Computed values

Q: What does r2SCAN give for Y<sub>3</sub>Mg<sub>2</sub>Au<sub>4</sub> (Amm2)?
A: The compression modulus is 86 GPa.